## tetragonal RuCrTa₆ (I4/mmm, no. 139), iron on the ruthenium site, sublattice concentration 1/4
r2SCAN results
cell length a: 4.479 Å
lattice parameter c: 13.16 Å
avg. dopant–NN distance (8 neighbors): 2.696 Å
change in cell volume per atom: -0.561 %

## orthorhombic Pt₃Cs₂Te₄ (Fmmm, no. 69), (110)-oriented surface, t_film = 12.1 Å
HSE06 results
remark: doubtful: it includes the strain energy of another functional's geometry
surface energy γ: 0.72 J/m2

## perovskite ScYO₃, titanium on the scandium site, sublattice concentration 1/8
r2SCAN results
theoretical largest eigenvalue gap in the neighborhood of the Fermi level: 3.441 eV
theoretical gap between the highest occupied and lowest unoccupied levels: 0.749 eV
measured: ScYO3 (amorphous): band gap 6.0 eV (film)

## tetragonal InCuAg₂S₄ (I-4, no. 82), (100)-oriented surface, t_film = 8.4 Å
r2SCAN results
E_vac − EF: 5.37 eV

## rhombohedral Pd₃Se₄ (R-3m, no. 166), sulfur on the selenium site (site 1 of 2), sublattice concentration 1/16
MACE-MPA-0 (machine-learned potential) results
remark: doubtful: it includes the strain energy of another functional's geometry
substitution energy: 0.22 eV

## monoclinic Co₂TeO₃Cl₂ (P2₁/m, no. 11)
r2SCAN results
highest spin magnetic moment among all atomic sites: 2.592 μB

## tetragonal In₃Au₄Ba₂Sb (P-4m2, no. 115), neutral vacant gold site (site 1 of 3), 30-atom supercell
r2SCAN results
mean density of states in a window of roughly ±0.4 eV centred on EF: 0.477 states/eV per atom

## monoclinic SrSeO₃ (P2₁/m, no. 11), (100)-oriented surface, t_film = 8.4 Å
TASK results
remark: doubtful
theoretical min. direct gap: 5.049 eV